DFT results

bare, unpassivated (001) surface of the monoclinic polymorph of HfO2, C atom (in C4H10Al; bonded to 2 H, C and Al) of reacted AlEt3 (split into C4H10Al (on Hf and O) and C2H5 (on Hf)), surface coverage 0.95 nm⁻²; PBEsol ΔSCF on r²SCAN+rVV10 geometries (remark: its lab check passed, but had no case like this; the surface is metastable, as it has a lower form; other products may be lower); C 1s BE (vs. E_vac of the adsorbate-free surface, one-point calibration to experiment): 288.97 eV